Computed values

With PBEsol on HSE06 geometries, we obtain for a nickel-for-boron substitution in cubic B1 N1 [No. 216] (charge -1, spin 1, about Cs symmetry, nucleus: Ni with 4 N at 1.81 to 1.82 Å, part of the defect and with the most spin) (remark: transition-metal guests' couplings missed their lab check; much of the isotropic part may be the PAW potential's error; the orbital term is left out, and may be large) an isotropic ⁶¹Ni hyperfine interaction of 28.0 MHz.
Calculations on a nickel-for-titanium substitution in rutile TiO<sub>2</sub> [No. 136] (charge -1, spin 1/2, about C2h symmetry, nucleus: Ni with 6 O at 1.91 to 2.05 Å, part of the defect and with the most spin) with PBEsol on HSE06 geometries (remark: transition-metal guests' couplings missed their lab check; much of the isotropic part may be the PAW potential's error; the orbital term is left out, and may be large) yield an isotropic ⁶¹Ni hyperfine interaction of 34.7 MHz.
Calculations on a nickel-for-hafnium substitution in zircon-type HfSiO<sub>4</sub> (charge -1, spin 3/2, about Cs symmetry, nucleus: Ni with 6 O at 1.99 to 2.13 Å, part of the defect and with the most spin) with r²SCAN on HSE06 geometries (remark: transition-metal guests' couplings missed their lab check; much of the isotropic part may be the PAW potential's error; the orbital term is left out, and may be large) yield an isotropic ⁶¹Ni hyperfine interaction of 61.1 MHz.
Calculations on a nickel-for-lanthanum substitution in hexagonal La<sub>2</sub>O<sub>3</sub> [No. 164] (charge 0, spin 3/2, about C3v symmetry, nucleus: Ni with 4 O at 1.86 to 1.94 Å, part of the defect and with the most spin) with DD-PBE0 on HSE06 geometries (remark: transition-metal guests' couplings missed their lab check; much of the isotropic part may be the PAW potential's error; the orbital term is left out, and may be large) yield an isotropic ⁶¹Ni hyperfine interaction of 54.4 MHz.